hydroxylated (101) surface of α-cristobalite SiO2, 4.9 OH nm⁻², all single silanols, reaction O-Mn(iPr-amd)* + NH3 → O-Mn(NH2)* + HiPr-amd (co-reactant's ligand exchange; following O-H* + Mn(iPr-amd)2 → O-Mn(iPr-amd)* + HiPr-amd; the grafted Mn is bonded to one O and one OH of the surface; iPr-amd = N,N'-diisopropylacetamidinato), surface cell area 1.63 nm² by transition-state theory on ωB97M-V//r2SCAN+rVV10 (remark: r2SCAN+rVV10 missed its lab check on barriers; a barrierless path may exist) → log rate (base 10, s⁻¹ per free site) with the gas at 1 Torr as the initial state, at 200 °C 0.8, log rate (base 10, s⁻¹ per free site) with the gas at 1 Torr as the initial state, at 300 °C 1.0, log rate (base 10, s⁻¹ per free site) with the gas at 1 Torr as the initial state, at 400 °C 1.2, log10 k_ads→TS (k in s⁻¹) at 100 °C 0.3, log10 k_ads→TS (k in s⁻¹) at 200 °C 2.8, log10 k_ads→TS (k in s⁻¹) at 300 °C 4.5
3C-SiC(001)-2×1 with H on all other surface sites, reaction H(g) + CH3* → CH2* + H2(g) (abstraction by a radical) at a surface Si atom, with an H-terminated Si neighbour, 1.52 nm² supercell by rev-vdW-DF2//r2SCAN+rVV10 (remark: not checked against measurements) → E_rxn (separated products vs. separated reactants) -0.45 eV, reaction energy to the adsorbed product state, referenced to the separated reactants, before desorption -0.49 eV, product desorption energy 0.05 eV